Computed values

Q: What does r2SCAN+rVV10 give for Ag3PuBr8 (space group R-3m, no. 166)?
A: The formation enthalpy is -0.9 eV atom⁻¹.